Computed values

Sn3GeO8 (space group Immm, #71), Ta-for-Sn substitution (Ta_Sn) (site 2 of 2), substituted fraction x = 1/6 by PBE → substitution energy -3.43 eV
SnCoTh (space group P-62m, #189), In-for-Sn substitution (In_Sn), substituted fraction x = 1/9 by r2SCAN → substitution energy 0.28 eV
magnesite (MgCO3), H-for-O substitution (H_O), substituted fraction x = 1/18 by MACE-MPA-0+D3(BJ) (machine-learned potential) → substitution energy 4.60 eV
BiSbSTe2, Pb-for-Bi substitution (Pb_Bi) in a sheet, substituted fraction x = 1/4 by PBE (remark: doubtful) → substitution energy 0.51 eV
Sc2CdS4 (space group I-4, #82), Zn-for-Sc substitution (Zn_Sc) (site 2 of 2), substituted fraction x = 1/10 by MACE-MPA-0 (machine-learned potential) → substitution energy 3.06 eV
YSc4InN6 (space group Cm), Ti substituting for Sc (site 3 of 4), 1 in 8 by LDA (remark: doubtful: it includes the strain energy of another functional's geometry) → substitution energy 0.63 eV
WNbSe4 (space group P-3m1, #164), As-for-Se substitution (As_Se) (site 4 of 4), substituted fraction x = 1/24 by PBE+rVV10L (remark: doubtful: it includes the strain energy of another functional's geometry) → substitution energy 1.61 eV
GeSi4 (space group Cm, #8), P-for-Si substitution (P_Si) (site 6 of 8), substituted fraction x = 1/24 by MS2 (remark: doubtful: it includes the strain energy of another functional's geometry) → substitution energy 0.40 eV
PtTaHfSe6, As-for-Se substitution (As_Se) (next to 1 Hf and 2 Ta) in a sheet, substituted fraction x = 1/18 by LDA → substitution energy 0.96 eV
MnB2 (space group P6/mmm, #191), Mo-for-Mn substitution (Mo_Mn), substituted fraction x = 1/8 by PBE (remark: doubtful: it includes the strain energy of another functional's geometry) → substitution energy 0.51 eV
Sn3Si5 (space group R3m, #160), In-for-Sn substitution (In_Sn) (site 1 of 3), substituted fraction x = 1/12 by PBE → substitution energy 0.48 eV
MoP (space group P3m1, #156), S-for-P substitution (S_P), substituted fraction x = 1/18 by PBE → substitution energy 0.63 eV